Calculated properties

We ran r²SCAN on a Ga atom (bonded to 4 O; 3.12 Å from the defect) at interstitial H (charge -1; as H on metal; nearest metals Ga at 1.6 Å, In at 2.0 Å, Ga at 2.9 Å, Ga at 3.1 Å and Ga at 3.1 Å) in low-density non-crystalline InGaZnO₄ (mass density 5.24 g/cm³) (remark: not checked against measurements; a learned potential made the glass; usually not the lowest form at this charge; without the cell's charged background, about 0.2 eV higher per unit of positive charge; with the core hole its sign may differ) and found that its initial-state Ga 1s binding-energy shift (relative to its element's mean in the defect-free film) is -0.29 eV and its initial-state Ga 1s binding-energy shift (relative to the same atom without the defect) is -0.34 eV.